Calculated properties

amorphous 1:3:2 indium-gallium-zinc oxide, Ga atom (bonded to 4 O; 2.73 Å from the defect) at interstitial H (charge -1; as a hydroxyl; nearest metals Zn at 2.6 Å, Ga at 2.6 Å, Ga at 2.7 Å, In at 3.3 Å and In at 3.3 Å)
functional: HSE06 on r2SCAN geometries
remark: such values missed their lab check; a learned potential made the glass; metals trap two of the electrons, and in HSE06 such forms are almost never as stable as charge +1; the sign means little, as η is near 1
⁷¹Ga quadrupole coupling constant (C_Q): 19.0 MHz

zinc blende AlAs, C atom occupying an As lattice site
functional: hybrid DFT (HSE06)
dNN(C–Al) at q = -1: 2.04 Å
displacement of C from the lattice site in charge state -1: 0.01 Å

Pca2₁ HfO2 with 12.5% Ti on the cation sites, (111) thin film under -2% epitaxial strain, equal biaxial, one Hf28Ti4O64 SQS supercell, single-domain, Cartesian 1 along the longest lattice vector of the polar cell, 3 along +P with fluorite as the zero of polarization
functional: DFT (LDA)
remark: not checked against measurements
effective piezoelectric coefficient d33,f of a clamped film along the film normal: -1.87 pm/V

Cl-decorated coherent Rh(111)/Ru(0001) interface, Γ = 1/0.75 atoms/nm², 1:1 interface supercell, twisted by 0°, Ru lattice strained -0.6% and -0.6%
functional: RPBE
remark: the same calculation in r2SCAN missed its lab check; an idealized interface, with no sites tried inside the Ru; the conductor would break within itself first
Rice-Wang strengthening energy per solute atom (positive = strengthening, negative = embrittling), solute remaining on the Rh surface: -4.58 eV

HfO2 in the tetragonal P42/nmc phase with 12.5% aluminum and 12.5% tantalum substitution on the cation sublattice, zero stress, one Hf24Al4Ta4O64 special quasirandom structure (SQS)
functional: r2SCAN+rVV10
remark: not checked against measurements; the tetragonal cell is distorted, and is tetragonal only on average
one third of the trace of the optical dielectric tensor: 4.63

Cl substituting for Ni at the coincidence interface of NiAl(110) with Si-terminated 3C-SiC(111), one solute atom per 1.16 nm², matched at 10:14 surface cells, rotated by 10.9°, SiC strained by 1.4% and -0.6%
functional: DFT (r2SCAN)
remark: not checked against measurements; an idealized interface, with no sites tried inside the SiC
solute binding energy at the most stable site relative to a substitutional site in bulk NiAl, negative if bound: -2.76 eV

amorphous 3:1:1 indium-gallium-zinc oxide, O atom (bonded to 3 In and 1 Ga; 3.86 Å from the defect) at interstitial H (charge +1; as a hydroxyl; nearest metals In at 2.6 Å, Zn at 2.7 Å, In at 2.7 Å, Ga at 2.7 Å and In at 2.8 Å)
functional: HSE06 on r2SCAN geometries
remark: such values missed their lab check; a learned potential made the glass
electric quadrupole coupling constant C_Q of the O-17 nucleus: 3.26 MHz

the reaction Al(CH3)2Cl* + Ti(CH3)Cl3* → Al(CH3)2Cl2* + Ti(CH3)Cl2* on Al-terminated γ-TiAl(110)
functional: harmonic transition-state theory on optB88-vdW//rev-vdW-DF2
remark: the same calculation in rev-vdW-DF2 missed its lab check on barriers; the saddle is only one stage's, and another may be higher; DFT didn't follow the whole path
log₁₀(k1/s⁻¹), forward step, per site with θ = 1 for each adsorbed reactant, T = 200 °C: 6.2
log₁₀(k1/s⁻¹), forward step, per site with θ = 1 for each adsorbed reactant, T = 300 °C: 7.6
log₁₀(k1/s⁻¹), forward step, per site with θ = 1 for each adsorbed reactant, T = 400 °C: 8.5
log10 of the backward rate constant in site⁻¹ s⁻¹ at 300 °C and unit coverages: 9.4

substitutional N on the O site in amorphous In-Zn-O (In:Zn = 2:1), charge +1, as N bonded to an O, with O bonded to In at 2.24 Å, In at 2.28 Å, and N bonded to In at 2.14 Å, In at 2.27 Å, In at 2.31 Å
functional: DFT (r2SCAN)
remark: a learned potential made the glass
r(O–N): 1.526 Å
largest harmonic vibrational wavenumber with only the defect atoms free to move: 725 1/cm
AIM charge q(O) of that atom: -0.87 e
AIM charge q(N) of that atom: -0.88 e

MoI4 on Mo(321)
functional: rev-vdW-DF2
remark: some starts fell apart, so it may be short-lived
shortest adsorbate-surface Mo-Mo bond length: 2.46 Å
minimum adsorbate–surface I–Mo distance: 2.80 Å
longest Mo-I bond length in the adsorbate: 2.92 Å

reaction Ti(N(CH3)2)3(Cp)* + H* → Ti(N(CH3)2)3* + CpH* on Al-terminated Al3Ti(110)
functional: harmonic transition-state theory on optB88-vdW//rev-vdW-DF2
remark: the same calculation in rev-vdW-DF2 missed its lab check on barriers; only an estimate, as no saddle converged
log₁₀(k1/s⁻¹), forward step, per site with θ = 1 for each adsorbed reactant, T = 200 °C: -5.9
log₁₀(k1/s⁻¹), forward step, per site with θ = 1 for each adsorbed reactant, T = 300 °C: -2.6
log₁₀(k1/s⁻¹), forward step, per site with θ = 1 for each adsorbed reactant, T = 400 °C: -0.4
log10 of the backward rate constant in site⁻¹ s⁻¹ at 300 °C and unit coverages: -8.2

amorphous Ta2O5 at a coverage of 4.7 OH/nm² after conversion of one O-H* site to O-Ru(EtCp)* by Ru(EtCp)₂ with release of EtCpH, reaction Ru(EtCp)* + H2 → RuH(EtCp)* + H* (with that H on an atom that held the fragment), slab cell with a surface area of 1.27 nm²
functional: HSE06-D3(BJ)//r2SCAN+rVV10
remark: not checked against measurements; one patch of a glass that a learned potential made; the slab has a lower form
TS energy relative to separated reactants: 0.74 eV
reaction energy with the products still adsorbed, referenced to the separated reactants: 0.18 eV

Si2H6 adsorbed on the (111) face of iridium with an existing adlayer of 3.1 acac/nm², 1.61 nm² cell, acac: acetylacetonate
functional: rev-vdW-DF2
remark: it may split as it lands; the layer has a lower arrangement that the search missed; the search may have missed a lower arrangement of the layer
longest Si-H bond length in the adsorbate: 1.50 Å
Si–Si bond length in the adsorbate: 2.35 Å

gaseous TaF3
functional: ωB97M(2)//PBE0-D3(BJ)
ΔEST (ET − ES): 55.6 kJ mol⁻¹

8-formula-unit anatase TiO2 cell containing 2 Nd_Ti and 1 oxygen vacancy (V_O), minimum-energy configuration among those examined, no residual stress, sp. gr. P1, anatase parent-cell axes (a ≤ b), monodomain at constant strain and 0 K
functional: r2SCAN+rVV10 with PBEsol's Born charges and ε∞
remark: this method missed its lab check; the anatase cell is probably only metastable; the anatase cell is partly reconstructed
effective k value along a over ±1 MV/cm: 23.7
field-induced polarization along a at 1 MV/cm (stiffer sense): 2.00 μC/cm²
volumetric energy density on charging to 1 MV cm⁻¹ in the dielectrically stiffer sense along a: 1.00 J/cm³
a-axis polarisation induced by a field of 1 MV/cm in the more polarisable sense: 2.02 μC/cm²
Wst (1 MV/cm, E ∥ a, softer sense): 1.01 J/cm³

gaseous Ge(SiMe3)Cl3, name: trichloro(trimethylsilyl)germane
functional: binary-encounter-Bethe (BEB) theory on Hartree-Fock orbitals with an ωB97M-V threshold
remark: not checked against measurements
total electron ionization cross section at 70 eV: 23.3 Å²
total electron ionization cross section at 100 eV: 22.4 Å²
total electron ionization cross section at 200 eV: 17.3 Å²
total electron ionization cross section at 500 eV: 9.91 Å²
total electron ionization cross section at 1000 eV: 5.94 Å²

amorphous In-Ga-Zn oxide (In:Ga:Zn = 1:1:2), O atom (bonded to 2 In and 2 Zn; 3.93 Å from the defect) at interstitial H (charge +1; as a hydroxyl; nearest metals Ga at 2.4 Å, Zn at 2.5 Å, Ga at 3.2 Å, In at 3.3 Å and In at 3.6 Å)
functional: DFT (r2SCAN)
remark: not checked against measurements; a learned potential made the glass; without the cell's charged background, about 0.2 eV higher per unit of positive charge; with the core hole its sign may differ
O 1s binding energy shift in the initial-state approximation, relative to the O mean in the pristine film: 0.05 eV
O 1s binding energy shift in the initial-state approximation, relative to the same atom without the defect: 0.02 eV

Ta(NtBu)(NEt2)3 adsorbed on fluorinated monoclinic HfO2(-111), with 18.3 F per nm², associative (non-dissociative) adsorption at 0.57 nm⁻²
functional: HSE06-D3//r2SCAN+rVV10
remark: not checked against measurements; the surface is metastable, as it has a lower form; a bond of the surface opens
E_ads (negative for stable adsorption): -1.96 eV

amorphous 1:4:1 indium-gallium-zinc oxide, Ga atom (bonded to 5 O at 1.86 to 1.98 Å), quenched, defect-free, sample ID 1
functional: LAK on r2SCAN geometries
remark: such values missed their lab check; a learned potential made the glass
⁷¹Ga quadrupole coupling constant (C_Q): -19.3 MHz

stepped silicon (001)-(2×1) surface, rebonded SB edge structure, all other surface sites capped by Cl, reaction CH3* + H* → CH4(g) (recombinative desorption) at two neighbouring rebonded atoms at a step's foot (Si-CH3 and Si-H), lateral cell area of 4.73 nm²
functional: transition-state theory on RPBE//r2SCAN+rVV10
remark: r2SCAN+rVV10 missed its lab check on barriers; a state with two lone dangling bonds may have a lower, spin-polarized form
log10[k(400 °C)/s⁻¹]: -7.2
log10[k(600 °C)/s⁻¹]: -2.5
log10[k(800 °C)/s⁻¹]: 0.5
log10[k(1000 °C)/s⁻¹]: 2.5

diamond-cubic Ge (space group Fd-3m), Ta on a lattice site, charge state -1, 2 unpaired electrons, free-carrier scattering neglected, defect concentration 1 × 10²⁰ cm⁻³, T = 300 K, RTA
functional: r2SCAN + T-matrix and Boltzmann transport
remark: this method missed its lab check on dopants that give free carriers; leaves out scattering by the defect's spin or reorientation
phonon frequency at 50% cumulative lattice thermal conductivity: 1.1 THz
MFP at the 50% point of the phonon thermal conductivity accumulation function: 540 nm

threefold-coordinated Si atom (two Si neighbors, one Ge neighbor, one dangling bond) near the interface of nitrided SiO2 on Si0.75Ge0.25(110) strained to the in-plane lattice constant of Si, distance from interface 1 into the Si0.75Ge0.25: 0.7 Å
functional: hybrid DFT (HSE06)
remark: one site in one model; this method failed its lab check on Si and SiC
ε(0/-1) − E_VBM, Si0.75Ge0.25: 0.68 eV
(0/-1) charge transition level below the CBM of Si0.75Ge0.25: 0.21 eV
0/-1 trap level above the valence band edge of amorphous SiO2: 4.45 eV
CTL (0/-1) depth below the a-SiO2 CBM: 3.02 eV

CF3C(O)2CHC(O)CF(O)O* dissociation into CF3C(O)2CHCO* and OCFO* on Cu(111)
functional: rev-vdW-DF2
d(C–C) at the saddle point for the bond being cleaved: 2.02 Å
TS imaginary mode frequency with a frozen slab (absolute value): 561 1/cm
net adsorbate charge at the transition state from Bader analysis: -2.39 e
change in forward activation energy on including zero-point energy: -0.05 eV

LaAuSb (space group P63/mmc), r2SCAN-relaxed structure
functional: DFT (r2SCAN)
remark: without dispersion, so weakly bound layers or chains may lie too far apart; its Fermi surface is small, so slight doping could change this greatly
Sharvin conductance per unit area through the (0001) plane: 0.0157 ×10¹⁵ S/m²
Sharvin conductance per unit area through the (10-10) plane: 0.0234 ×10¹⁵ S/m²
Sharvin conductance per unit area through the (11-20) plane: 0.0232 ×10¹⁵ S/m²
Sharvin conductance per unit area through the (10-11) plane: 0.0232 ×10¹⁵ S/m²

Ru(0001) at full monolayer H* coverage on fcc sites, reaction HfCp(NMe2)3 → C11H22HfN3* + H* (by C-H scission; HfCp(NMe2)3 = (cyclopentadienyl)tris(dimethylamido)hafnium), slab cell with a surface area of 1.01 nm²
functional: r2SCAN+rVV10
remark: this method missed its lab check on barriers; a lower, reacted state exists
activation barrier from the adsorbed state: 1.25 eV

ZrSi2 (space group Cmcm), off-center O on the Si site, Si (4c), 1NN: Si, 2.39 Å
functional: RPBE
remark: not checked against measurements
E_f − E_f,min for O sites, Zr-rich limit bounded by zero native defect formation energy: 0.00 eV
E_f − E_f,min for O sites, Si-rich limit bounded by zero native defect formation energy: 0.95 eV
ΔEf relative to the most stable O site (midpoint chemical potentials): 0.00 eV

HfO2 in the tetragonal P42/nmc phase with 3.12% lutetium and 3.12% tantalum substitution on the cation sublattice, zero stress, one Hf30LuTaO64 special quasirandom structure (SQS)
functional: DFT (r2SCAN)
remark: the same calculation in r2SCAN+rVV10 missed its lab check; the tetragonal cell has distorted in this method
ΔE relative to the polar Pca2_1 phase: 74.1 meV per formula unit

clean TiN(100), reaction SiMe2(nBu)(NMe2) → SiMe2(nBu)* + NMe2* (SiMe2(nBu)(NMe2) = butyl(dimethylamino)dimethylsilane), supercell area 1.16 nm², p_gas = 10 Pa
functional: transition-state theory on r2SCAN+rVV10
remark: this method missed its lab check on sticking probabilities; crowded by its periodic images; the product can fall back, so it assumes a further step that takes 1 s; with estimated vibrations
log10 of the site-normalised net rate (s⁻¹) at 150 °C, parallel reactions not considered: -10.6
log10 of the site-normalised net rate (s⁻¹) at 250 °C, parallel reactions not considered: -11.0
log10 of the site-normalised net rate (s⁻¹) at 350 °C, parallel reactions not considered: -12.1
log10 of the site-normalised net rate (s⁻¹) at 450 °C, parallel reactions not considered: -12.8

sinoite (Si2ON2), Mo atom occupying a Si lattice site, using elemental reference phases for the atomic chemical potentials
functional: hybrid DFT (HSE06)
remark: a hybrid suits this metal reservoir poorly; not checked against measurements
formation energy with the Fermi level at midgap: 4.55 eV
thermodynamically stable charge state at EF = E_VBM + Eg/2: 0.00 e
energy of formation for net charge +2 with the electron chemical potential at the VBM: 1.32 eV
energy of formation for net charge +1 with the electron chemical potential at the VBM: 2.23 eV
energy of formation for net charge 0 with the electron chemical potential at the VBM: 4.55 eV
energy of formation for net charge -1 with the electron chemical potential at the VBM: 9.38 eV

polar orthorhombic (Pca21) HfO2 with Al on 6.25% of the cation sites and compensating vacancies on 1.56% of the O sites, (111) film, equibiaxial strain 0%, one SQS realization (Hf30Al2O63), lowest unconstrained path found for polarization switching in 32 f.u.
functional: DFT (LDA)
remark: not checked against measurements
ferroelectric switching barrier: 44.7 meV per formula unit

phosphorus–chromium neutral-atom pair in isolation, vs. Ecm, classical scattering on the repulsive part of V(r), lowest state found
functional: scalar-relativistic LDA
remark: not checked against measurements
elastic momentum-transfer cross section Qm at 100 eV: 2.99 Å²
elastic momentum-transfer cross section Qm at 300 eV: 1.81 Å²
elastic momentum-transfer cross section Qm at 1000 eV: 0.859 Å²
elastic momentum-transfer cross section Qm at 3000 eV: 0.387 Å²

amorphous In-Ga-Zn oxide (In:Ga:Zn = 2:1:3), Zn atom (bonded to 4 O; 3.68 Å from the defect) at interstitial H (charge -1; as a hydroxyl; nearest metals Zn at 2.4 Å, Zn at 2.5 Å, In at 2.6 Å, In at 2.6 Å and In at 2.7 Å)
functional: DFT (r2SCAN)
remark: such values missed their lab check; a learned potential made the glass; metals trap two of the electrons, and in HSE06 such forms are almost never as stable as charge +1; includes a lasting rearrangement of the glass
⁶⁷Zn quadrupolar coupling constant C_Q: 15.2 MHz
EFG asymmetry parameter η: 0.56